Simulation summary

Q: What does transition-state theory on rev-vdW-DF2//r2SCAN+rVV10 (no better than guessing on published processes) give for the initial uptake of MoOCl4 after the inhibitor (dimethylamino)trimethylsilane (100 Pa; a layer with a one-molecule gap in each cell wherever it stays) on bare TiN(100) surface versus an amorphous SiO₂ surface with 4.1 OH per nm² (under 10 Pa of precursor) (remark: this method missed its lab check on sticking probabilities; first steps on ideal surfaces, not a film's selectivity; one patch of a glass that a learned potential made; the slab has a lower form; this approach missed its lab check on selectivity)?
A: The log10 of the uptake rate on TiN(100) over that on SiO2 (250 °C) is 8.7.